Calculated properties

formula, symmetry, case, functional, result
delafossite PdCoO2, R-3m, -, PBEsol+DMFT, largest lasting moment of a d shell in the paramagnet 0.061 μB; largest instantaneous moment of a d shell 1.031 μB; mass enhancement of the quasiparticles 1.220
PdTeSe4, #10, -, PBEsol+DMFT, largest lasting moment of a d shell in the paramagnet 0.031 μB; largest instantaneous moment of a d shell 0.929 μB; mass enhancement of the quasiparticles 1.016
NbSi2, Cmcm, -1.2% biaxial strain in the (001) plane, PBEsol+DMFT, largest lasting moment of a d shell in the paramagnet 0.050 μB; largest instantaneous moment of a d shell 1.702 μB; mass enhancement of the quasiparticles 1.058
Mo2WH3, #63, -, PBEsol+DMFT, largest lasting moment of a d shell in the paramagnet 0.072 μB; largest instantaneous moment of a d shell 1.751 μB; mass enhancement of the quasiparticles 1.083
FeCoB, #46, -, PBEsol+DMFT, largest lasting moment of a d shell in the paramagnet 1.326 μB; largest instantaneous moment of a d shell 2.107 μB; mass enhancement of the quasiparticles 2.398
Nb2P3, P-6m2, -, PBEsol+DMFT, largest lasting moment of a d shell in the paramagnet 0.120 μB; largest instantaneous moment of a d shell 1.721 μB; mass enhancement of the quasiparticles 1.095
Mn8CN, Fm-3m, -, PBEsol+DMFT, largest lasting moment of a d shell in the paramagnet 3.899 μB; largest instantaneous moment of a d shell 3.987 μB
CaRhCoP2, #119, -, PBEsol+DMFT, largest lasting moment of a d shell in the paramagnet 0.459 μB; largest instantaneous moment of a d shell 1.429 μB; mass enhancement of the quasiparticles 1.579
BaRh2GeAs, #107, -, PBEsol+DMFT, largest lasting moment of a d shell in the paramagnet 0.035 μB; largest instantaneous moment of a d shell 1.191 μB; mass enhancement of the quasiparticles 1.054
W4MoAl, #123, -, PBEsol+DMFT, largest lasting moment of a d shell in the paramagnet 0.117 μB; largest instantaneous moment of a d shell 1.739 μB; mass enhancement of the quasiparticles 1.018
HfTi3C4, Pm-3m, -, PBEsol+DMFT, largest lasting moment of a d shell in the paramagnet 0.000 μB; largest instantaneous moment of a d shell 1.481 μB; mass enhancement of the quasiparticles 1.033
Ta2NbPt3Al6, #65, -, PBEsol+DMFT, largest lasting moment of a d shell in the paramagnet 0.128 μB; largest instantaneous moment of a d shell 1.701 μB; mass enhancement of the quasiparticles 1.026
Mo2H, I41/amd, -, PBEsol+DMFT, largest lasting moment of a d shell in the paramagnet 0.071 μB; largest instantaneous moment of a d shell 1.752 μB; mass enhancement of the quasiparticles 1.126
MgVI3Br, #12, -, PBEsol+DMFT, largest lasting moment of a d shell in the paramagnet 3.020 μB; largest instantaneous moment of a d shell 3.114 μB
FeCo5Te6, R-3, -, PBEsol+DMFT, largest lasting moment of a d shell in the paramagnet 0.693 μB; largest instantaneous moment of a d shell 1.798 μB; mass enhancement of the quasiparticles 1.673
MnRuNiAl, #216, uniaxial strain ∥ [001]: +0.75%, PBEsol+DMFT, largest lasting moment of a d shell in the paramagnet 3.399 μB; largest instantaneous moment of a d shell 3.599 μB